{"compound": "LiMgH4", "space_group": "R-3m", "method": "r²SCAN", "ρ [g/cm^3]": 1.23, "signed distance to the hull of all other phases (positive above) [meV/atom]": 305, "atomisation energy per atom [eV atom⁻¹]": 2.09, "DOS at the Fermi level [per eV per atom]": 0.13}
{"compound": "Li5Ti3O8", "space_group": "F222", "method": "r2SCAN+U", "ρ [g/cm^3]": 3.56}
{"compound": "KCuHg(CN)3", "space_group": "C2/m", "method": "r2SCAN+rVV10", "ρ [g/cm^3]": 3.93, "atomisation energy per atom [eV atom⁻¹]": 4.65}
{"compound": "β-antimony dioxide", "method": "GGA-PBE", "ρ [g/cm^3]": 6.30, "signed distance to the hull of all other phases (positive above) [meV/atom]": -57, "atomisation energy per atom [eV atom⁻¹]": 4.29, "lab value": "SbO2 (phase not stated): density = 6.695 g/cm³ (specific gravity), cohesive energy = 4.1853 eV per atom (0 K)"}
{"compound": "cubic double perovskite Sr2CrTaO6", "method": "r²SCAN", "ρ [g/cm^3]": 6.83, "atomisation energy per atom [eV atom⁻¹]": 6.36}
{"compound": "CaVP2Se6", "space_group": "P2/c", "method": "r2SCAN+rVV10", "ρ [g/cm^3]": 4.21, "signed distance to the hull of all other phases (positive above) [meV/atom]": 35, "atomisation energy per atom [eV atom⁻¹]": 3.84}
{"compound": "double perovskite Sr2LaBiO6", "method": "r²SCAN", "ρ [g/cm^3]": 6.47, "atomisation energy per atom [eV atom⁻¹]": 5.28}
{"compound": "La3Ni2B2N3", "space_group": "I4/mmm", "method": "GGA-PBE", "ρ [g/cm^3]": 7.00, "signed distance to the hull of all other phases (positive above) [meV/atom]": 6, "atomisation energy per atom [eV atom⁻¹]": 6.07, "DOS at the Fermi level [per eV per atom]": 0.42, "lab value": "density = 6.942 g/cm³ (tetragonal, calculated from X-ray cell)"}